Simulation summary

C diffusion along the Σ13 (320)[001] symmetric tilt grain boundary in fcc Cu
functional: PBEsol
remark: the same calculation in r2SCAN missed its lab check
substitutional C energy relative to the most stable C site there: 0.10 eV
relative stability of the C interstitial (energy above the lowest-energy C state there): 0.00 eV

interfacial diffusion of C at the Cu(111)/β-Si3N4(0001) coincidence interface, 9:1 surface unit cells, twist angle 0°, in-plane strain in Si3N4 of -0.3% and -0.3%
functional: PBEsol
remark: the same calculation in r2SCAN missed its lab check; an idealized interface
substitutional C energy relative to the most stable C site there: 0.75 eV
relative stability of the C interstitial (energy above the lowest-energy C state there): 0.00 eV